Simulation summary

compound & system & theory & remark & result \\
\hline
the reaction Cu(hfac)(vtms)* + H* → Cu(vtms)* + Hhfac* on Cu(111) & Hhfac: hexafluoroacetylacetone (enol), hfac: hexafluoroacetylacetonate, vtms: vinyltrimethylsilane, SiC5H12 & harmonic transition-state theory on r2SCAN+rVV10//rev-vdW-DF2 & the same calculation in rev-vdW-DF2 missed its lab check on barriers; the saddle is only one stage's, and another may be higher; DFT didn't follow the whole path & 200 °C forward rate constant per site at unit coverages, log10(k/s⁻¹) 2.7; 300 °C forward rate constant per site at unit coverages, log10(k/s⁻¹) 4.6; 400 °C forward rate constant per site at unit coverages, log10(k/s⁻¹) 5.9; base-10 logarithm of the per-site reverse rate constant in s⁻¹ at 300 °C and unit coverages 11.0 \\
reaction Si3H8* → SiH3SiHSiH3* + H* on Si-terminated MnP-type RhSi(011) (axes b < a < c) precovered with 4.4 CH2CHCH2 per nm² & slab cell with a surface area of 1.58 nm² & harmonic transition-state theory on RPBE//rev-vdW-DF2 & the saddle has no imaginary mode on a rigid slab; the barrier may be too low, as DFT didn't follow the whole path; the reactant is unbound in this method, so this means little & base-10 logarithm of the forward reaction rate constant in s⁻¹ at 200 °C -11.4; base-10 logarithm of the forward reaction rate constant in s⁻¹ at 300 °C -7.4; base-10 logarithm of the forward reaction rate constant in s⁻¹ at 400 °C -4.6 \\
reaction CH3* → CH2* + H* on Al-terminated γ-TiAl(110) precovered with 10.2 CH3 per nm² & slab cell with a surface area of 1.37 nm² & harmonic transition-state theory on optB88-vdW//rev-vdW-DF2 & the same calculation in rev-vdW-DF2 missed its lab check on clean surfaces' barriers; the surface itself rearranges; the layer rearranges into a lower form than its reference; the layer has a lower arrangement that the search missed; counts from the reactant's rearranged layer; the top may be too high, as its layer is in a higher form than the reactant's; may include a further rebuilding of the surface & base-10 logarithm of the forward reaction rate constant in s⁻¹ at 200 °C 8.0; base-10 logarithm of the forward reaction rate constant in s⁻¹ at 300 °C 8.9; base-10 logarithm of the forward reaction rate constant in s⁻¹ at 400 °C 9.5; base-10 logarithm of the per-site reverse rate constant in s⁻¹ at 300 °C and unit coverages 0.0 \\
reaction Co(iPr-amd)2* + O* → Co(iPr-amd)* + CH3CH(CH3)NC(CH3)(O)NCH(CH3)CH3* on Co(0001) & iPr-amd: N,N'-diisopropylacetamidinate & harmonic transition-state theory on rev-vdW-DF2 & this method missed its lab check on barriers; close to its periodic image, so may depend on the cell's size; the barrier may be too low, as DFT didn't follow the whole path; the barrier may be far too high, as the path may not begin at the reactant's lowest pose; only an estimate, as no saddle converged & 200 °C forward rate constant per site at unit coverages, log10(k/s⁻¹) -15.7; 300 °C forward rate constant per site at unit coverages, log10(k/s⁻¹) -11.4; 400 °C forward rate constant per site at unit coverages, log10(k/s⁻¹) -8.4; base-10 logarithm of the per-site reverse rate constant in s⁻¹ at 300 °C and unit coverages -3.1 \\
the reaction Si3H8* → SiH3SiH2* + SiH3* on Ni/Si-terminated NiSi(111) precovered with 1.9 dmap per nm² & 1.54 nm² cell, dmap: 1-dimethylamino-2-propoxide & harmonic transition-state theory on r2SCAN+rVV10//rev-vdW-DF2 & the same calculation in rev-vdW-DF2 missed its lab check on clean surfaces' barriers; an adsorbed state may be short-lived; it may split as it lands; the layer has a lower arrangement that the search missed; getting through the layer probably has a higher barrier; only an estimate, as no saddle converged & base-10 logarithm of the forward reaction rate constant in s⁻¹ at 200 °C 7.8; base-10 logarithm of the forward reaction rate constant in s⁻¹ at 300 °C 8.2; base-10 logarithm of the forward reaction rate constant in s⁻¹ at 400 °C 8.5 \\
Cl loss from adsorbed SiHCl3 to give SiHCl2* and Cl* on the Co/Si termination of CoSi(100) after preadsorption of 3.4 CO/nm² & slab cell with a surface area of 1.17 nm² & harmonic transition-state theory on r2SCAN+rVV10//rev-vdW-DF2 & the same calculation in rev-vdW-DF2 missed its lab check on clean surfaces' barriers; an adsorbed state may be short-lived; only an estimate, as no saddle converged; the slab's lower magnetic state isn't used & base-10 logarithm of the forward reaction rate constant in s⁻¹ at 200 °C 9.0; base-10 logarithm of the forward reaction rate constant in s⁻¹ at 300 °C 9.6; base-10 logarithm of the forward reaction rate constant in s⁻¹ at 400 °C 10.1 \\
the reaction Ir(EtCp)(cod)* → Ir(cod)* + (EtCp)* on Ir(111) precovered with 5.6 CO per nm² & 1.61 nm² cell, cod: 1,5-cyclooctadiene & harmonic transition-state theory on r2SCAN+rVV10//rev-vdW-DF2 & the same calculation in rev-vdW-DF2 missed its lab check on clean surfaces' barriers; the barrier may be too high, as the path starts above the reactants' lowest state; DFT didn't follow the whole path; may be too fast, as any rise to the separated fragments isn't counted & base-10 logarithm of the forward reaction rate constant in s⁻¹ at 200 °C -0.4; base-10 logarithm of the forward reaction rate constant in s⁻¹ at 300 °C 1.8; base-10 logarithm of the forward reaction rate constant in s⁻¹ at 400 °C 3.4 \\
*CH3CH(CH3)OH → *CH3CH(CH3)O + *H on Rh(111) predosed with fluorine to 9.9 atoms nm⁻² & slab cell with a surface area of 1.01 nm² & harmonic transition-state theory on RPBE//rev-vdW-DF2 & may be too fast, as any rise to the separated fragments isn't counted & base-10 logarithm of the forward reaction rate constant in s⁻¹ at 200 °C -1.8; base-10 logarithm of the forward reaction rate constant in s⁻¹ at 300 °C 1.0; base-10 logarithm of the forward reaction rate constant in s⁻¹ at 400 °C 3.0 \\